SrZnO2(11-20) surface [R-3m, no. 166], 3.8 Å thick layer by EV93 → CBM depth below vacuum 2.04 eV